{"formula": "Sc4Ge2O", "sg": "I4/mmm, tetragonal", "xc": "PBEsol", "D(E) averaged from about 0.4 eV below to about 0.4 eV above E_F [states/eV per atom]": 0.769}
{"formula": "Pt4In7Fe", "sg": "Fd-3m, cubic", "case": "long dopant–dopant distance", "xc": "HSE06", "D(E) averaged from about 0.4 eV below to about 0.4 eV above E_F [states/eV per atom]": 0.350, "total spin magnetic moment of the cell [Bohr magnetons]": 6.52, "largest on-site spin moment [Bohr magnetons]": 3.593}
{"formula": "La3PdCu3", "sg": "C2, monoclinic", "case": "Ba atom occupying a La lattice site (12-fold site), site fraction 1/15", "xc": "HSE12s", "D(E) averaged from about 0.4 eV below to about 0.4 eV above E_F [states/eV per atom]": 0.697}
{"formula": "In8Bi4SeS3", "sg": "C222", "xc": "r2SCAN", "D(E) averaged from about 0.4 eV below to about 0.4 eV above E_F [states/eV per atom]": 0.293}
{"formula": "LaY2InO", "sg": "P4/mmm", "xc": "r2SCAN", "D(E) averaged from about 0.4 eV below to about 0.4 eV above E_F [states/eV per atom]": 0.659}
{"formula": "D019 MoCo3", "case": "Cd atom occupying a Mo lattice site, site fraction 1/6", "xc": "r2SCAN", "D(E) averaged from about 0.4 eV below to about 0.4 eV above E_F [states/eV per atom]": 0.884, "near-E_F spin polarization [%]": -26.71, "total spin magnetic moment of the cell [Bohr magnetons]": 16.06, "largest on-site spin moment [Bohr magnetons]": 1.375}
{"formula": "Pd3In", "sg": "Pm-3m, cubic", "case": "Au atom occupying an In lattice site, site fraction 1/8", "xc": "LAK", "D(E) averaged from about 0.4 eV below to about 0.4 eV above E_F [states/eV per atom]": 0.720}
{"formula": "TiIr2In", "sg": "I4/mmm", "case": "neutral N interstitial, 32-atom cell", "xc": "HSE06", "D(E) averaged from about 0.4 eV below to about 0.4 eV above E_F [states/eV per atom]": 0.264}